Formula, Symmetry, Case, Method, Remark, E_form [eV per atom]
Pb7S5SeTe, No. 44, -, PBEsol, -, -0.51
UNi2In, Fm-3m, -, HSE06, doubtful: it includes the strain energy of another functional's geometry, -0.05
Ga2Te5, No. 36, "freestanding sheet, 1L", r2SCAN+D3(BJ), -, -0.19
Pb3ZnSi2, No. 224, -, rSCAN, doubtful: it includes the strain energy of another functional's geometry, 0.45
NiZrGe, No. 186, -, PET-OMat-S (machine-learned potential), -, -0.78
hR24-WB3, -, -, mBEEF, doubtful: it includes the strain energy of another functional's geometry, -0.25
Mg2Rb4IClBr6, No. 12, -, r2SCAN, -, -1.97
W4TaZr, No. 186, -, PBEsol, -, -0.01